cyclo[CH(Si)CHCHCHCH] adsorbed on Si-terminated Mo3Si(110); rev-vdW-DF2; shortest adsorbate-surface Si-Si bond length 2.46 angstrom; shortest Si-Mo distance (adsorbate Si, surface Mo) 2.48 angstrom; Si–C bond length in the adsorbate 1.94 angstrom; longest C-C bond length in the adsorbate 1.49 angstrom
SiH3 adsorbed on Si-terminated tetragonal MoSi2(112) precovered with 4.0 N(CH3)2 per nm², A = 1.24 nm²; rev-vdW-DF2 (remark: an adsorbed state may be short-lived); shortest adsorbate-surface Si-Si bond length 2.38 angstrom; maximum Si–H bond distance in the adsorbate 1.50 angstrom
SiF2 adsorbed on a bare NiSi(010) slab, Pnma convention with the shortest lattice constant along b, molecularly adsorbed at 0.89 per nm²; rev-vdW-DF2 (remark: the thin slab distorts; the surface is metastable, as it has a lower form; at best metastable, as a reacted form is lower in r2SCAN+rVV10); shortest Si(ads)–Si(surf) bond 2.36 angstrom
SiH3 adsorption on Si(100)-2×1 with a single H on each atom of every dimer, molecularly adsorbed at 0.85 per nm²; r2SCAN+rVV10 (remark: a bond of the surface opens); shortest Si(ads)–Si(surf) bond 2.35 angstrom; largest change in d(Si–H) from the free to the adsorbed molecule 0.009 angstrom
SiBr2CH3 adsorbed on the silicon-terminated (021) face of the C49 polymorph of TiSi2 (a axis shortest, b axis longest); rev-vdW-DF2; shortest adsorbate-surface Si-Si bond length 2.35 angstrom; C–H bond length in the adsorbate 1.10 angstrom; C–Si bond length in the adsorbate 1.87 angstrom; maximum Si–Br bond distance in the adsorbate 2.27 angstrom
adsorbed SiBr on Mo(110) with preadsorbed Si at 14.3 atoms/nm², A = 1.12 nm²; rev-vdW-DF2; shortest adsorbate-surface Si-Si bond length 2.34 angstrom; Si–Br bond length in the adsorbate 2.24 angstrom
SiClCH3 adsorbed on the (10-12) facet of NbSi2 with Si as the terminating layer; rev-vdW-DF2; shortest adsorbate-surface Si-Si bond length 2.35 angstrom; shortest Si-Nb distance (adsorbate Si, surface Nb) 3.19 angstrom; C–H bond length in the adsorbate 1.10 angstrom; C–Si bond length in the adsorbate 1.88 angstrom; Si–Cl bond length in the adsorbate 2.12 angstrom
SiF2I adsorbed on the (111) facet of NiSi2 with Si as the terminating layer; rev-vdW-DF2; shortest adsorbate-surface Si-Si bond length 2.34 angstrom; F–Si bond length in the adsorbate 1.60 angstrom; Si–I bond length in the adsorbate 2.47 angstrom
SiHI2 adsorbed on Si-terminated tetragonal WSi2(112); rev-vdW-DF2 (remark: some starts fell apart, so it may be short-lived); shortest adsorbate-surface Si-Si bond length 2.34 angstrom; I–Si bond length in the adsorbate 2.48 angstrom; Si–H bond length in the adsorbate 1.50 angstrom
SiH2Br adsorbed on Si-terminated ZrSi2(021) (axes c < a < b); rev-vdW-DF2; shortest adsorbate-surface Si-Si bond length 2.32 angstrom; shortest Si-Zr distance (adsorbate Si, surface Zr) 2.99 angstrom; shortest H-Zr distance (adsorbate H, surface Zr) 2.15 angstrom; maximum Si–H bond distance in the adsorbate 1.56 angstrom; Si–Br bond length in the adsorbate 2.24 angstrom
SiH2 adsorbed on Si-terminated PtSi(011) (axes b < a < c); rev-vdW-DF2; shortest adsorbate-surface Si-Si bond length 2.31 angstrom; shortest Si-Pt distance (adsorbate Si, surface Pt) 2.44 angstrom; Si–H bond length in the adsorbate 1.49 angstrom
SiH2 surface species on ScSi(010) with Sc and Si in the topmost layer (axis lengths c < a < b); rev-vdW-DF2 (remark: the program warned about an electronic state); shortest adsorbate-surface Si-Si bond length 2.37 angstrom; shortest Si-Sc distance (adsorbate Si, surface Sc) 2.96 angstrom; shortest H-Sc distance (adsorbate H, surface Sc) 2.08 angstrom; maximum Si–H bond distance in the adsorbate 1.85 angstrom
SiCl on Si-precovered (16.1 nm⁻²), Si-terminated CoSi2(111), A = 1.12 nm²; rev-vdW-DF2; shortest adsorbate-surface Si-Si bond length 2.46 angstrom; Si–Cl bond length in the adsorbate 2.08 angstrom
SiH2Br adsorbed on Si-terminated TaSi2(10-12); rev-vdW-DF2; shortest adsorbate-surface Si-Si bond length 2.44 angstrom; shortest Si-Ta distance (adsorbate Si, surface Ta) 2.62 angstrom; shortest H-Ta distance (adsorbate H, surface Ta) 1.86 angstrom; Si–H bond length in the adsorbate 1.76 angstrom; Si–Br bond length in the adsorbate 2.25 angstrom